Relaxed structures from a DFT study of Si on Al's site at the Al core of the 30° Shockley partial in AlSb (F-43m)

They can include metastable forms and reference structures, such as a clean host or a free molecule. Learned potentials proposed many of the starting structures, and made any amorphous part.

The defect in the perfect supercell (Al287Sb288Si, charge -1), relaxed in r2SCAN:
576
Lattice="22.7057 -21.4071 0 22.7057 21.4071 0 0 0 17.4789" pbc="T T T"
Sb 22.705 -18.732 0
Al 25.227 -17.84 0.001
Sb 17.659 -15.164 0
Sb 25.229 -15.163 0.001
Al 20.182 -14.272 0
Al 27.752 -14.271 -0.001
Sb 12.614 -11.596 0
Sb 20.183 -11.595 0
Sb 27.754 -11.595 0
Al 15.137 -10.704 0
Al 22.706 -10.704 0
Sb 15.137 -8.028 0
Sb 22.705 -8.028 0
Sb 30.268 -8.025 0.006
Al 10.091 -7.135 0
Al 17.66 -7.136 0
Al 25.229 -7.137 0
Sb 10.091 -4.459 0
Sb 17.66 -4.46 0
Sb 25.231 -4.46 -0.001
Sb 32.803 -4.465 -0.002
Al 5.043 -3.567 0
Al 12.614 -3.567 0.001
Al 20.184 -3.569 0
Al 27.756 -3.569 -0.001
Sb 5.045 -0.892 0.001
Sb 12.614 -0.892 0.001
Sb 20.184 -0.894 0.001
Sb 27.752 -0.893 0
Sb 35.315 -0.89 0.004
Sb 42.889 -0.892 -0.001
Al -0.002 -0.001 0
Al 7.567 0.001 0.001
Al 15.137 0.002 -0.001
Al 22.707 -0.001 0
Al 30.277 -0.003 -0.001
Sb 7.569 2.676 0
Sb 15.137 2.676 0
Sb 22.706 2.676 0
Sb 30.275 2.674 -0.001
Sb 37.842 2.672 0
Al 10.092 3.569 0.001
Al 17.66 3.568 0.001
Al 25.229 3.568 -0.001
Al 32.798 3.568 -0.001
Al 40.364 3.567 -0.001
Sb 10.092 6.242 0
Sb 17.66 6.241 0.001
Sb 25.228 6.244 -0.001
Sb 32.796 6.245 -0.001
Al 12.614 7.14 0.001
Al 20.18 7.138 -0.001
Al 27.75 7.136 -0.001
Al 35.319 7.135 -0.001
Sb 20.18 9.813 0
Sb 27.75 9.812 0
Al 15.143 10.704 0.004
Al 22.702 10.705 -0.001
Al 30.273 10.705 0
Sb 15.169 13.356 0.029
Sb 22.708 13.381 0
Sb 30.274 13.381 0
Al 17.66 14.265 0.003
Al 25.227 14.271 0
Sb 25.227 16.947 0
Al 20.178 17.837 0
Al 21.442 -17.841 2.185
Sb 21.443 -15.165 2.185
Sb 29.015 -15.162 2.185
Al 16.398 -14.272 2.185
Al 23.966 -14.272 2.185
Sb 16.398 -11.595 2.185
Sb 23.966 -11.596 2.185
Sb 31.538 -11.593 2.183
Al 11.352 -10.703 2.184
Al 18.921 -10.704 2.185
Al 26.49 -10.703 2.184
Sb 11.354 -8.027 2.184
Sb 18.921 -8.028 2.185
Sb 26.48 -8.028 2.189
Sb 34.061 -8.025 2.178
Al 13.875 -7.135 2.184
Al 21.444 -7.137 2.185
Al 29.002 -7.137 2.186
Al 36.59 -7.143 2.171
Sb 6.306 -4.459 2.185
Sb 13.876 -4.46 2.185
Sb 21.446 -4.462 2.184
Sb 29.013 -4.46 2.185
Sb 36.579 -4.464 2.178
Al 8.829 -3.567 2.185
Al 16.399 -3.567 2.185
Al 23.969 -3.569 2.185
Al 31.538 -3.57 2.179
Al 39.102 -3.573 2.18
Sb 1.262 -0.892 2.185
Sb 8.83 -0.892 2.185
Sb 16.399 -0.892 2.184
Sb 23.968 -0.893 2.185
Sb 31.535 -0.893 2.185
Sb 39.102 -0.895 2.182
Al 3.784 0.001 2.186
Al 11.353 0 2.187
Al 18.922 0 2.185
Al 26.491 -0.001 2.185
Al 34.056 0.009 2.185
Al 41.624 -0.005 2.183
Sb 3.785 2.677 2.185
Sb 11.353 2.675 2.186
Sb 18.922 2.674 2.185
Sb 26.49 2.676 2.184
Sb 34.055 2.684 2.188
Sb 41.626 2.673 2.184
Al 6.308 3.57 2.185
Al 13.876 3.569 2.185
Al 21.444 3.569 2.185
Al 29.014 3.567 2.184
Al 36.581 3.567 2.184
Sb 13.877 6.242 2.184
Sb 21.443 6.244 2.184
Sb 29.012 6.244 2.184
Sb 36.581 6.244 2.185
Al 8.833 7.139 2.184
Al 16.403 7.129 2.193
Al 23.965 7.137 2.184
Al 31.535 7.137 2.184
Sb 16.399 9.801 2.186
Sb 23.966 9.813 2.184
Sb 31.535 9.813 2.184
Al 11.357 10.707 2.18
Al 18.915 10.708 2.184
Al 26.488 10.705 2.185
Sb 18.931 13.382 2.185
Sb 26.49 13.38 2.185
Al 21.452 14.269 2.191
Al 29.012 14.273 2.185
Sb 21.446 16.947 2.184
Al 23.965 17.838 2.185
Sb 22.705 -18.732 4.37
Al 25.228 -17.839 4.37
Sb 17.659 -15.165 4.37
Sb 25.229 -15.163 4.37
Al 20.181 -14.273 4.37
Al 27.753 -14.27 4.369
Sb 12.613 -11.595 4.37
Sb 20.182 -11.597 4.37
Sb 27.753 -11.594 4.369
Al 15.136 -10.703 4.37
Al 22.705 -10.704 4.37
Al 30.277 -10.701 4.368
Sb 15.135 -8.027 4.37
Sb 22.699 -8.029 4.373
Sb 30.273 -8.026 4.369
Al 10.093 -7.135 4.369
Al 17.658 -7.136 4.369
Al 25.222 -7.137 4.372
Al 32.8 -7.139 4.364
Sb 10.092 -4.459 4.37
Sb 17.66 -4.46 4.37
Sb 25.229 -4.46 4.37
Sb 32.798 -4.462 4.366
Sb 40.363 -4.462 4.368
Al 5.045 -3.567 4.371
Al 12.615 -3.567 4.37
Al 20.184 -3.57 4.369
Al 27.753 -3.569 4.369
Al 35.323 -3.571 4.364
Sb 5.047 -0.891 4.37
Sb 12.615 -0.892 4.371
Sb 20.183 -0.895 4.369
Sb 27.75 -0.892 4.37
Sb 35.317 -0.892 4.367
Sb 42.888 -0.894 4.369
Al -0.002 -0.002 4.369
Al 7.569 0.002 4.37
Al 15.138 0 4.37
Al 22.706 -0.001 4.369
Al 30.275 -0.002 4.369
Al 37.84 -0.005 4.367
Sb 7.569 2.677 4.37
Sb 15.138 2.675 4.37
Sb 22.706 2.675 4.369
Sb 30.274 2.676 4.369
Sb 37.841 2.673 4.369
Al 10.092 3.57 4.37
Al 17.664 3.562 4.374
Al 25.229 3.569 4.369
Al 32.795 3.574 4.371
Al 40.364 3.565 4.369
Sb 10.092 6.245 4.37
Sb 17.664 6.234 4.375
Sb 25.228 6.244 4.368
Sb 32.794 6.25 4.371
Al 12.616 7.139 4.368
Al 20.182 7.137 4.37
Al 27.751 7.136 4.369
Al 35.318 7.136 4.369
Sb 12.615 9.814 4.368
Sb 20.181 9.813 4.368
Sb 27.751 9.812 4.369
Al 15.139 10.707 4.365
Al 22.704 10.704 4.37
Al 30.273 10.706 4.368
Sb 15.133 13.382 4.363
Sb 22.715 13.379 4.374
Sb 30.277 13.382 4.368
Al 17.657 14.267 4.364
Al 25.234 14.271 4.374
Sb 25.229 16.947 4.37
Al 20.18 17.836 4.367
Al 21.443 -17.841 6.555
Sb 21.444 -15.165 6.555
Sb 29.014 -15.162 6.554
Al 16.397 -14.273 6.555
Al 23.967 -14.272 6.555
Sb 16.397 -11.597 6.555
Sb 23.967 -11.596 6.555
Sb 31.536 -11.593 6.554
Al 11.352 -10.702 6.554
Al 18.92 -10.705 6.555
Al 26.491 -10.703 6.554
Sb 11.353 -8.027 6.555
Sb 18.915 -8.029 6.555
Sb 26.489 -8.027 6.554
Sb 34.057 -8.026 6.553
Al 13.876 -7.135 6.555
Al 21.436 -7.136 6.555
Al 29.014 -7.136 6.554
Al 36.585 -7.139 6.553
Sb 6.309 -4.459 6.555
Sb 13.876 -4.46 6.556
Sb 21.443 -4.461 6.555
Sb 29.014 -4.46 6.553
Sb 36.579 -4.46 6.552
Al 8.831 -3.567 6.555
Al 16.399 -3.568 6.555
Al 23.967 -3.568 6.554
Al 31.539 -3.571 6.553
Al 39.101 -3.571 6.554
Sb 1.261 -0.893 6.554
Sb 8.832 -0.891 6.555
Sb 16.4 -0.894 6.555
Sb 23.966 -0.892 6.554
Sb 31.535 -0.894 6.553
Sb 39.102 -0.894 6.554
Al 3.783 0 6.555
Al 11.354 0.002 6.555
Al 18.925 -0.006 6.556
Al 26.488 0.001 6.554
Al 34.058 -0.001 6.553
Al 41.625 -0.004 6.554
Sb 3.784 2.676 6.555
Sb 11.354 2.677 6.555
Sb 18.926 2.666 6.556
Sb 26.489 2.677 6.554
Sb 34.056 2.676 6.553
Sb 41.626 2.674 6.554
Al 6.308 3.569 6.555
Al 13.877 3.57 6.554
Al 21.445 3.567 6.554
Al 29.012 3.569 6.553
Al 36.58 3.566 6.554
Sb 13.876 6.245 6.554
Sb 21.445 6.243 6.555
Sb 29.012 6.245 6.554
Sb 36.58 6.243 6.554
Al 8.832 7.138 6.555
Al 16.4 7.137 6.554
Al 23.967 7.136 6.554
Al 31.532 7.143 6.554
Sb 16.396 9.813 6.554
Sb 23.967 9.812 6.554
Sb 31.533 9.818 6.554
Al 11.355 10.707 6.554
Al 18.919 10.705 6.554
Al 26.49 10.704 6.554
Sb 18.918 13.381 6.555
Sb 26.501 13.379 6.555
Al 21.443 14.27 6.554
Al 29.02 14.273 6.555
Sb 21.442 16.947 6.554
Al 23.965 17.838 6.554
Sb 22.705 -18.732 8.74
Al 25.228 -17.839 8.74
Sb 17.659 -15.165 8.739
Sb 25.229 -15.163 8.74
Al 20.181 -14.273 8.74
Al 27.752 -14.27 8.74
Sb 12.614 -11.595 8.739
Sb 20.182 -11.597 8.739
Sb 27.753 -11.594 8.739
Al 15.136 -10.704 8.74
Al 22.705 -10.704 8.74
Al 30.277 -10.7 8.741
Sb 15.136 -8.028 8.741
Sb 22.699 -8.028 8.737
Sb 30.272 -8.025 8.739
Al 10.093 -7.134 8.741
Al 17.658 -7.136 8.741
Al 25.221 -7.137 8.736
Al 32.8 -7.139 8.741
Sb 10.092 -4.459 8.74
Sb 17.66 -4.46 8.74
Sb 25.229 -4.46 8.738
Sb 32.798 -4.461 8.74
Sb 40.363 -4.462 8.74
Al 5.045 -3.567 8.739
Al 12.615 -3.567 8.74
Al 20.184 -3.571 8.741
Al 27.753 -3.568 8.738
Al 35.323 -3.57 8.74
Sb 5.047 -0.891 8.739
Sb 12.615 -0.892 8.74
Sb 20.184 -0.896 8.742
Sb 27.75 -0.891 8.737
Sb 35.317 -0.891 8.738
Sb 42.887 -0.894 8.739
Al -0.002 -0.002 8.74
Al 7.569 0.001 8.739
Al 15.138 0.001 8.739
Al 22.706 -0.001 8.74
Al 30.275 -0.002 8.738
Al 37.84 -0.004 8.74
Sb 7.57 2.677 8.74
Sb 15.138 2.676 8.739
Sb 22.707 2.676 8.74
Sb 30.273 2.676 8.738
Sb 37.841 2.674 8.739
Al 10.093 3.57 8.741
Al 17.663 3.564 8.737
Al 25.23 3.568 8.74
Al 32.795 3.574 8.735
Al 40.364 3.565 8.739
Sb 10.092 6.245 8.74
Sb 17.662 6.237 8.735
Sb 25.229 6.244 8.74
Sb 32.794 6.25 8.736
Al 12.616 7.139 8.74
Al 20.182 7.137 8.739
Al 27.751 7.136 8.74
Al 35.319 7.136 8.739
Sb 12.615 9.814 8.74
Sb 20.181 9.813 8.741
Sb 27.751 9.812 8.74
Al 15.14 10.708 8.745
Al 22.704 10.704 8.739
Al 30.273 10.707 8.741
Sb 15.132 13.382 8.744
Sb 22.714 13.38 8.734
Sb 30.277 13.382 8.742
Al 17.656 14.267 8.744
Al 25.233 14.271 8.736
Sb 25.229 16.947 8.739
Al 20.18 17.836 8.74
Al 21.442 -17.841 10.925
Sb 21.443 -15.165 10.924
Sb 29.014 -15.162 10.925
Al 16.398 -14.272 10.924
Al 23.966 -14.272 10.925
Sb 16.398 -11.595 10.924
Sb 23.966 -11.596 10.924
Sb 31.538 -11.593 10.926
Al 11.352 -10.704 10.925
Al 18.921 -10.704 10.924
Al 26.49 -10.704 10.924
Sb 11.354 -8.027 10.925
Sb 18.921 -8.028 10.925
Sb 26.479 -8.028 10.918
Sb 34.06 -8.025 10.928
Al 13.876 -7.135 10.926
Al 21.444 -7.137 10.925
Al 29 -7.137 10.92
Al 36.587 -7.139 10.936
Sb 6.306 -4.459 10.925
Sb 13.876 -4.46 10.925
Sb 21.446 -4.462 10.925
Sb 29.012 -4.459 10.921
Sb 36.579 -4.462 10.927
Al 8.829 -3.567 10.924
Al 16.399 -3.567 10.925
Al 23.969 -3.569 10.924
Al 31.538 -3.569 10.927
Al 39.102 -3.573 10.927
Sb 1.262 -0.892 10.925
Sb 8.83 -0.892 10.925
Sb 16.399 -0.892 10.925
Sb 23.968 -0.893 10.924
Sb 31.535 -0.892 10.921
Sb 39.102 -0.895 10.925
Al 3.784 0.001 10.924
Al 11.353 0.001 10.925
Al 18.923 0 10.925
Al 26.492 -0.001 10.923
Al 34.055 0.011 10.92
Al 41.625 -0.004 10.925
Sb 3.785 2.677 10.925
Sb 11.354 2.675 10.925
Sb 18.922 2.675 10.924
Sb 26.491 2.676 10.924
Sb 34.055 2.686 10.918
Sb 41.626 2.674 10.924
Al 6.308 3.57 10.925
Al 13.877 3.57 10.924
Al 21.444 3.569 10.924
Al 29.014 3.567 10.924
Al 36.58 3.567 10.924
Sb 13.877 6.243 10.924
Sb 21.443 6.244 10.924
Sb 29.013 6.244 10.924
Sb 36.581 6.244 10.924
Al 8.833 7.139 10.926
Al 16.402 7.132 10.919
Al 23.966 7.137 10.924
Al 31.535 7.137 10.924
Sb 16.397 9.806 10.927
Sb 23.966 9.813 10.924
Sb 31.535 9.813 10.925
Al 11.356 10.708 10.927
Al 18.915 10.708 10.925
Al 26.488 10.704 10.924
Sb 18.928 13.382 10.925
Sb 26.491 13.38 10.924
Al 21.451 14.269 10.918
Al 29.012 14.273 10.925
Sb 21.446 16.947 10.923
Al 23.965 17.838 10.924
Sb 22.706 -18.731 13.109
Al 25.227 -17.839 13.11
Sb 17.66 -15.163 13.109
Sb 25.228 -15.163 13.11
Al 20.183 -14.271 13.11
Al 27.752 -14.27 13.109
Sb 12.614 -11.596 13.109
Sb 20.183 -11.595 13.109
Sb 27.754 -11.595 13.108
Al 15.137 -10.704 13.11
Al 22.707 -10.704 13.11
Al 30.279 -10.699 13.114
Sb 15.137 -8.028 13.11
Sb 22.706 -8.028 13.11
Sb 30.266 -8.025 13.1
Al 10.091 -7.135 13.109
Al 17.66 -7.136 13.11
Al 25.229 -7.137 13.109
Al 32.79 -7.142 13.112
Sb 10.091 -4.459 13.109
Sb 17.66 -4.46 13.11
Sb 25.231 -4.46 13.109
Sb 32.802 -4.464 13.107
Sb 40.364 -4.462 13.112
Al 5.043 -3.567 13.11
Al 12.614 -3.567 13.11
Al 20.184 -3.569 13.109
Al 27.756 -3.569 13.108
Al 35.323 -3.56 13.111
Sb 5.045 -0.892 13.109
Sb 12.614 -0.892 13.11
Sb 20.183 -0.893 13.11
Sb 27.753 -0.893 13.108
Sb 35.315 -0.886 13.1
Sb 42.89 -0.892 13.109
Al -0.002 -0.001 13.109
Al 7.567 0.001 13.109
Al 15.137 0.002 13.11
Al 22.707 0 13.109
Al 30.277 -0.003 13.108
Al 37.84 -0.006 13.112
Sb 7.568 2.675 13.109
Sb 15.137 2.676 13.11
Sb 22.706 2.676 13.109
Sb 30.275 2.675 13.108
Sb 37.842 2.673 13.108
Al 10.091 3.57 13.11
Al 17.661 3.568 13.109
Al 25.229 3.568 13.109
Al 32.798 3.568 13.108
Al 40.365 3.567 13.109
Sb 10.091 6.242 13.11
Sb 17.66 6.241 13.108
Sb 25.228 6.244 13.109
Sb 32.796 6.245 13.109
Al 12.614 7.141 13.108
Al 20.181 7.137 13.11
Al 27.75 7.136 13.109
Al 35.319 7.135 13.109
Sb 12.616 9.814 13.112
Sb 20.18 9.813 13.109
Sb 27.75 9.812 13.109
Al 15.139 10.709 13.108
Al 22.703 10.705 13.109
Al 30.273 10.705 13.109
Sb 15.163 13.364 13.081
Sb 22.708 13.38 13.108
Sb 30.274 13.381 13.109
Al 17.658 14.268 13.107
Al 25.227 14.271 13.108
Sb 25.227 16.947 13.11
Al 20.178 17.838 13.107
Al 21.447 -17.833 15.294
Sb 21.448 -15.158 15.294
Sb 29.006 -15.173 15.293
Al 16.398 -14.273 15.294
Al 23.97 -14.268 15.295
Sb 16.398 -11.596 15.294
Sb 23.97 -11.593 15.294
Sb 31.534 -11.607 15.294
Al 11.352 -10.703 15.294
Al 18.921 -10.704 15.294
Al 26.494 -10.701 15.293
Al 34.05 -10.702 15.293
Sb 33.998 -8.052 15.29
Sb 11.352 -8.027 15.294
Sb 18.921 -8.028 15.294
Sb 26.493 -8.025 15.294
Al 13.875 -7.135 15.295
Al 21.444 -7.136 15.294
Al 29.019 -7.137 15.293
Si 36.572 -7.131 15.296
Sb 6.307 -4.459 15.294
Sb 13.876 -4.459 15.295
Sb 21.445 -4.461 15.294
Sb 29.017 -4.46 15.293
Sb 36.585 -4.4 15.288
Al 8.829 -3.567 15.294
Al 16.399 -3.567 15.294
Al 23.969 -3.569 15.294
Al 31.543 -3.573 15.293
Al 39.1 -3.563 15.293
Sb 1.258 -0.895 15.294
Sb 8.83 -0.891 15.294
Sb 16.399 -0.892 15.294
Sb 23.968 -0.892 15.294
Sb 31.537 -0.895 15.293
Sb 39.113 -0.888 15.293
Al 3.78 -0.005 15.294
Al 11.353 0.002 15.295
Al 18.923 -0.001 15.295
Al 26.492 -0.001 15.293
Al 34.062 -0.005 15.292
Al 41.631 0.01 15.293
Sb 3.78 2.67 15.295
Sb 11.353 2.677 15.295
Sb 18.922 2.674 15.295
Sb 26.49 2.676 15.293
Sb 34.058 2.674 15.293
Sb 41.633 2.685 15.293
Al 6.301 3.562 15.294
Al 13.876 3.572 15.294
Al 21.444 3.568 15.294
Al 29.014 3.567 15.293
Al 36.581 3.565 15.293
Sb 13.876 6.246 15.294
Sb 21.443 6.244 15.294
Sb 29.012 6.244 15.293
Sb 36.581 6.242 15.294
Al 8.821 7.128 15.295
Al 16.401 7.138 15.294
Al 23.965 7.137 15.294
Al 31.535 7.137 15.293
Sb 16.396 9.811 15.294
Sb 23.966 9.813 15.293
Sb 31.535 9.813 15.294
Al 18.917 10.706 15.294
Al 26.488 10.705 15.294
Sb 18.921 13.381 15.294
Sb 26.491 13.381 15.294
Al 21.442 14.267 15.293
Al 29.012 14.272 15.294
Sb 21.44 16.945 15.293
Al 23.962 17.836 15.294
Al 30.279 -10.7 17.475
Al 32.791 -7.143 17.471
Sb 40.364 -4.464 17.474
Al 35.325 -3.564 17.47
Al 37.84 -0.007 17.473
Sb 12.617 9.814 17.474
